DFT results

| Compound | Symmetry | System | Method | Remark | Result |
|---|---|---|---|---|---|
| Al6Ni5Pt(010) surface | Cmmm, no. 65 | 6.2 Å film | HSE06 hybrid DFT | - | work function 4.82 eV |
| Al2InNP2(100) surface | Imm2, no. 44 | 5.6 Å film | HSE06 hybrid DFT | - | surface energy 1.03 J/m² |
| CuBaAs(110) surface | I41md, no. 109 | 7.8 Å film | r2SCAN meta-GGA | - | electron affinity 2.70 eV |
| Nb3V2Ru3 | Amm2 | - | PET-OMat-S (machine-learned potential) | - | volume 15.4 Å³ per atom |
| K2B2S7 | P-1, no. 2 | Ba-on-K substitution, 1 in 8 | BLYP+D3(BJ) | - | net spin moment of the cell 1 μB; largest spin moment on one atom 0.423 μB |
| Sn7Si5 | Pm, no. 6 | Mn-on-Si substitution (site 4 of 5), 1 in 10 | DFT-LDA | doubtful: the moment doesn't fit the electron count, so bands are partly filled on this k-mesh | net spin moment of the cell 3.606 μB; largest spin moment on one atom 4.099 μB |
| FePd5 | - | (010) film, about 11 Å thick, with Cu for the outermost Pd | HSE03 | - | net magnetic moment 0.67 μB per atom |
| InMg3 | P63/mmc, no. 194 | - | r2SCAN meta-GGA | - | volume 22.1 Å³ per atom |